r2SCAN gives Cd_Zr in HZO (space group #2) (atomically ordered alloy) (remark: this charge state isn't settled) a Bader charge on Cd for defect charge state q = +1 of 1.38 e. r2SCAN+rVV10 gives Cd_As in monoclinic arsenic triselenide (space group #14) (4e Wyckoff site, 3 Se neighbours, mean distance 2.42 Å) a Bader charge on Cd for defect charge state q = +3 of 0.84 e, a Bader charge on Cd for defect charge state q = +1 of 0.84 e and a Bader charge on Cd for defect charge state q = -1 of 0.78 e.